Formula	Case	Method	Remark	Result
In at the Σ19 (116)[11̄0] symmetric tilt grain boundary in bcc Mo	one solute atom per 0.61 nm²	RPBE	only its sign in r2SCAN was checked against measurements	Rice-Wang change in the work of separation per solute atom (negative if embrittling) (solute at its most stable site on either fracture surface) -1.47 eV
O solute atom at the [001] symmetric tilt Σ5 (210) grain boundary in face-centred cubic Au	one solute atom per 0.76 nm²	r2SCAN meta-GGA	only its sign was checked against measurements	Rice-Wang change in the work of separation per solute atom (negative if embrittling) (solute left where the cleavage finds it) -0.74 eV; change in the work of separation per area (solute left where the cleavage finds it) -0.16 J/m²
Ga in the symmetric tilt Σ3(112)/[11̄0] GB of fcc Cu	one solute atom per 0.63 nm²	RPBE	only its sign in r2SCAN was checked against measurements	Rice-Wang change in the work of separation per solute atom (negative if embrittling) (solute left where the cleavage finds it) -0.31 eV
P at the coincidence interface of Cu(001) with TiN(001)	one solute atom per 0.83 nm², matched at 13:9 surface cells, rotated by 33.7°, TiN strained by 1.5% and 1.5%	DFT (PBEsol)	the same calculation in r2SCAN missed its lab check; an idealized interface, with no sites tried inside the TiN	Rice-Wang change in the work of separation per solute atom (negative if embrittling) (solute on the Cu fracture surface) -0.85 eV
Ni at a Si site of the [001] Σ5 (310) symmetric tilt grain boundary in C1 (CaF2-type) CoSi₂	one solute atom per 0.89 nm²	DFT (PBEsol)	not checked against measurements; the fracture surfaces are metastable	Rice-Wang change in the work of separation per solute atom (negative if embrittling) (solute left where the cleavage finds it) -0.08 eV
F in an interstitial site at the CsCl-type NiAl Σ7 (321)[1̄11] symmetric tilt grain boundary	one solute atom per 0.92 nm²	r2SCAN meta-GGA	not checked against measurements	Rice-Wang change in the work of separation per solute atom (negative if embrittling) (solute left where the cleavage finds it) -0.41 eV; change in the work of separation per area (solute left where the cleavage finds it) -0.07 J/m²; free-surface segregation energy from an interstitial site in bulk NiAl (negative if bound) (solute left where the cleavage finds it) -2.37 eV